DFT results

Compound  Symmetry  System  Theory  Remark  Lattice thermal conductivity at room temperature with a boundary scattering length of 20 nm [W/(m K)]  Lattice thermal conductivity at room temperature with a boundary scattering length of 100 nm [W/(m K)]  Lattice thermal conductivity at room temperature with a boundary scattering length of 1000 nm [W/(m K)]
4H-SiC  P63mc  B_i, 4H polytype, charge +1, no free-carrier scattering, 1e20 defects/cm³, averaged over directions  PBEsol (partly with r²SCAN force constants) + T-matrix and Boltzmann transport  the same calculation in r2SCAN missed its lab check on dopants that give free carriers; the defect's scattering is probably a little low; from a small supercell, whose images affect the defect strongly  24.8  56.1  126